Calculated properties

Si0.5Ge0.5(100), with OH on each dimer's Si and H on its Ge, on alternate sides of the row, after replacing 0.8 OH per nm² by Cl, reaction OH(surface) + HCl(g) → Cl(surface) + H2O(g), 1.23 nm^2 surface supercell
functional: HSE06//r2SCAN+rVV10
remark: r2SCAN+rVV10 missed its lab check on metals; one random arrangement of the alloy
mean ΔE_rxn from zero up to this coverage: -0.23 eV

Si(100)-(2×1), with one OH and one H on each dimer, and every OH on the same side of the row, after replacing 2.5 OH per nm² by Cl, reaction OH(surface) + 1/2 Cl2(g) → Cl(surface) + 1/2 O2(g) + 1/2 H2(g), 1.18 nm² cell
functional: RPBE//r2SCAN+rVV10
remark: r2SCAN+rVV10 missed its lab check on metals
mean ΔE_rxn from zero up to this coverage: 1.27 eV

AlN(10-10), initially unterminated, after 4.3 N/nm² were exchanged for 3 Br each, reaction N(surface) + 3 HBr(g) → 3 Br(surface) + NH3(g), 0.93 nm^2 surface supercell
functional: rev-vdW-DF2//r2SCAN+rVV10
remark: not checked against measurements; a rebuilt layer, which a real surface needn't reach
mean ΔE_rxn from zero up to this coverage: -2.96 eV
mean energy of reaction for raising the coverage from 3.2 per nm² to this value: -1.17 eV

H-adsorbed NiSi(010) (3.5 atoms/nm² on the bare surface, Pnma setting with b shortest), reaction H(g) → H(surface), 1.13 nm^2 surface supercell
functional: r2SCAN+rVV10
remark: not checked against measurements; the starting surface has a lower form
mean ΔE_rxn from zero up to this coverage: -2.97 eV

initially bare NiAl(110), after adsorbing 13.0 O per nm², reaction O(g) → O(surface), 0.92 nm² cell
functional: RPBE//r2SCAN+rVV10
remark: r2SCAN+rVV10 missed its lab check; a rebuilt layer, which a real surface needn't reach; r2SCAN+rVV10's magnetism here may be an artefact
mean ΔE_rxn from zero up to this coverage: -6.30 eV

initially clean amorphous HfO2 with 2.5 O atoms per nm² replaced by S, reaction O(surface) + 1/2 S2(g) → S(surface) + 1/2 O2(g), 1.20 nm^2 surface supercell
functional: RPBE//r2SCAN+rVV10
remark: not checked against measurements; a rebuilt layer, which a real surface needn't reach; one patch of a glass that a learned potential made
mean ΔE_rxn from zero up to this coverage: 1.56 eV

rearranged form of amorphous Al2O3 with OH, after adsorbing 0.9 HF per nm², reaction HF(g) → HF(surface, split or whole), 1.11 nm² cell
functional: rev-vdW-DF2//r2SCAN+rVV10
remark: not checked against measurements; a rebuilt layer, which a real surface needn't reach; one patch of a glass that a learned potential made
mean ΔE_rxn from zero up to this coverage: -1.75 eV

β-Si3N4(0001) with 6.0 NH2 and 6.0 NH per nm², after replacing 2.0 NH2 per nm² by Br, reaction NH2(surface) + HBr(g) → Br(surface) + NH3(g), 1.50 nm² cell
functional: r2SCAN+rVV10
remark: not checked against measurements
mean ΔE_rxn from zero up to this coverage: -0.44 eV
mean energy of reaction for raising the coverage from 0.7 per nm² to this value: -0.45 eV